Computed values

At the PET-MAD-S 1.6+D3(BJ) (machine-learned potential) level, InGaSeTe in #186 shows an elastic stiffness constant C44 of 9.10 GPa and a ν (Hill average) of 0.254.